Calculations on the neutral point defect Li_i in Ti2WMoTe8 (Pmm2) (24-site supercell, all Δμ = 0 relative to the elemental phases) with r2SCAN+rVV10 yield a formation energy of -1.38 eV.